First-principles data

HSE run on tetragonal HfZr2TiN4 (hafnium zirconium titanium nitride) [#99] finished: electronic density of states near the Fermi level (within about 0.2 eV) = 0.314 states/eV per atom
HSE run on orthorhombic Ca-Y-Rh-Ga compound CaYRhGa [#38] finished: electronic density of states near the Fermi level (within about 0.2 eV) = 0.553 states/eV per atom, average Fermi velocity = 4.638 10⁵ m/s
r²SCAN run on tetragonal Ni-Cu compound Ni5Cu4 (001) surface [#139], 5.2 Å slab finished: electronic density of states near the Fermi level (within about 0.2 eV) = 0.900 states/eV per atom, spin polarization ratio near the Fermi energy = -69.32 %, largest local spin magnetic moment μ_spin = 0.781 μB
mBEEF run on monoclinic La-Pd-Cu-Sn compound LaPdCuSn2 [#11] finished: electronic density of states near the Fermi level (within about 0.2 eV) = 0.442 states/eV per atom